Crystal & Case & Theory & Remark & Mean cation Bader charge QB in cation layer 1 from the surface, averaged over the upper and lower faces [e] & Mean cation Bader charge QB in cation layer 2 from the surface, averaged over the upper and lower faces [e] & Mean cation Bader charge QB in cation layer 3 from the surface, averaged over the upper and lower faces [e] & Mean cation Bader charge QB in cation layer 4 from the surface, averaged over the upper and lower faces [e] \\
\hline
free-standing (100) slab of tetragonal (P42/nmc) ZrO2 with 8 cation layers & indices referred to a 3.6 × 3.6 × 5.2 Å cell, 1 O adsorbed as peroxide per 37 Å² surface cell on each side & r2SCAN+rVV10 & not checked against measurements; it may have no barrier to the lower form; only metastable & 2.61 & 2.66 & 2.69 & 2.69 \\